Calculations on a substitutional oxygen impurity at the nitrogen site (ON) (next to 3 Hf and 3 Zr) in hafnium zirconium titanium nitride HfZrTiN₃ (space group P3m1) (1-in-12 replacement) with PW91 (remark: doubtful: it includes the strain energy of another functional's geometry) yield an energy of substitution of -1.02 eV.